Compound & Space group & Case & Functional & Workfunction [eV] \\
\hline
Ge2Si2TiV & #5 & (100) slab, 6.2 Å slab & r2SCAN & 4.3 \\